Computed values

When butanal adsorbed on amorphous SiO2 with 2.1 OSiMe3 and 2.1 OH per nm² (molecularly adsorbed at 0.69 per nm²) is calculated with HSE06-D3//r2SCAN+rVV10 (remark: not checked against measurements; one small patch, and a learned potential made the glass; the surface is metastable, as it has a lower form; at best metastable, as a reacted form is lower in r2SCAN+rVV10), the energy of adsorption, negative when adsorption is favorable is -0.66 eV.